Simulation summary

crystal  symmetry  case  functional  remark  mean phonon thermal conductivity κ_ph at a temperature of 300 K [W/m-K]  κ_l,avg (300 K, no isotope scattering) [W/m-K]
cubic Si4C3Ge  P-43m, no. 215  P = 3 GPa  PET-OMAD-S (machine-learned potential)  metallic, and in good metals electrons carry most of the heat; the lattice part leaves out scattering by electrons, so may be too high  74.04  89.34